Simulation summary

Formula  System  Theory  Result
subsurface interstitial F under the Ru/Si-terminated CsCl-type RuSi(110) surface  1.4 F atoms/nm², most stable site 2.15 to 4.3 Å deep  rev-vdW-DF2  height of F relative to the top atomic plane of the clean surface -2.47 angstrom; nearest-neighbor F–Si distance 1.64 angstrom; F Bader charge -0.92 e
fluorine atom adsorbed on the Si/Ti termination of TiSi(210)  axes b < c < a, the most weakly bound atom of an adsorbed layer of 5.1 F atoms/nm² (5 per cell), with the others left on the surface, most stable site  rev-vdW-DF2  height of F relative to the top atomic plane of the clean surface 1.36 angstrom; nearest-neighbor F–Ti distance 1.80 angstrom; nearest-neighbor F–F distance between this atom and the rest of the layer 3.01 angstrom; F Bader charge -0.60 e